formula  symmetry  case  theory  result
KAl2SbO6  Cm  -  r2SCAN meta-GGA  net magnetization 0.00 Bohr magnetons per atom
Sn4Pd4VHf3 (110) surface  P-43m  -  r2SCAN meta-GGA  surface energy 1.63 J m⁻²
SrScO  Cmcm  -  r2SCAN meta-GGA  ΔHf -2.04 eV per atom
Au2CSe  P-1  -  r2SCAN+rVV10  theoretical bandgap energy 0.00 eV
Ba3Nb2Mo2O12  R-3m  double counting: following, bands: r2scan, kelvin: 600  r2SCAN+DMFT at 600 K  minimum of the magnetic-ion character at the VBM and at the CBM (DMFT, 0 if gapless or if the gap is set by a wide band) 0.00 %
Ti2GeO3  Cmc21  -  r2SCAN+U  volume per atom 13.1 A^3/atom
MnFe5B3  C222  -  r2SCAN meta-GGA  ρ_calc 7.28 g/cc; E_hull (compound itself excluded from the hull) 35 meV/atom; cohesive energy 5.25 eV per atom; DOS at EF 0.50 per eV per atom
CoLu  P63/mmc  -  r2SCAN meta-GGA  maximum local moment m_max 1.28 Bohr magnetons; spontaneous magnetization 0.00 T; magnitude of the spin polarisation P at the Fermi energy 0.00 %; magnetic energy difference ΔE = E_other − EFM (lowest-energy other order) -26.8 meV per magnetic atom
SnMnMg2O6  P-1  -  r2SCAN+U+rVV10  volume per atom 10.4 A^3/atom
Fe2Si  P-3m1  -  r2SCAN meta-GGA  maximum local moment m_max 2.83 Bohr magnetons; spontaneous magnetization 0.00 T; magnitude of the spin polarisation P at the Fermi energy 0.00 %; magnetic energy difference ΔE = E_other − EFM (lowest-energy other order) -27.2 meV per magnetic atom
RhCrAs  P-62m  -  r2SCAN meta-GGA  ρ_calc 8.51 g/cc; E_hull (compound itself excluded from the hull) -38 meV/atom; cohesive energy 4.37 eV per atom; DOS at EF 0.35 per eV per atom
LuCoC  P4/nmm  -  r2SCAN meta-GGA  maximum local moment m_max 1.92 Bohr magnetons; spontaneous magnetization 0.63 T; magnitude of the spin polarisation P at the Fermi energy 9 %; magnetic energy difference ΔE = E_other − EFM (lowest-energy other order) 21 meV per magnetic atom